Q: What does HSE06 give for tetragonal Al2ZnAu3 [P4/mmm, no. 123]?
A: The formation enthalpy is -0.28 eV per atom.

Q: What does HSE06 give for VCo3Al2 [P4/mmm] (-1.2% uniaxial strain along [001]) (remark: doubtful)?
A: The axial stress under uniaxial loading (tensile positive) is 0.839 GPa.

Task: estimate the GGA-PBEsol result for RbKLi2Se2 [P4mm] (remark: without LO-TO splitting).
Answer: highest phonon wavenumber at q = 0 (without LO–TO splitting) 364 cm-1

Q: What does mBEEF give for monoclinic CoCa3C4 [C2/m, no. 12] (biaxially strained by +1% in the (100) plane)?
A: The atomic volume is 15.9 Å^3/atom.

Q: What does MS-B86bl give for tetragonal Cu2NiFe [I-4m2, no. 119]?
A: The atomic volume is 11.3 Å^3/atom.

Q: What does LDA give for Zr2O [P42/mnm]?
A: The DOS within ~0.2 eV of E_F is 0.538 states/eV per atom.

Task: estimate the r²SCAN result for monoclinic Cd5SnS2Te4 [Cm, no. 8] (remark: without LO-TO splitting).
Answer: highest phonon wavenumber at q = 0 (without LO–TO splitting) 199 cm-1

Q: What does LDA give for TiCrSn2O8 [Immm]?
A: The magnetic moment is 0.17 μB/atom.

Q: What does r2SCAN+D3(BJ) give for monoclinic YLaK2O4 [P2/m, no. 10] ([010]–[001] shear strain: +1.12%)?
A: The elastic strain energy is 0.234 meV atom⁻¹ and the stress in shear is 0.392 GPa.

Q: What does r²SCAN give for Hf3C2N [P-3m1] (remark: doubtful: two programs disagree under PBEsol)?
A: The formation enthalpy is -1.46 eV per atom.

Task: estimate the GGA-PBEsol result for trigonal SnPb2SSe2 [P-3m1, no. 164] ((10-10) biaxial strain, ε_∥ = +2%, ε_⊥ = 0) (remark: without LO-TO splitting).
Answer: highest phonon wavenumber at q = 0 (without LO–TO splitting) 194 cm-1

Task: estimate the vdW-DF-cx result for monoclinic RhCo2Y2Si [C2/m, no. 12] (remark: doubtful: it includes the strain energy of another functional's geometry).
Answer: formation enthalpy -0.64 eV per atom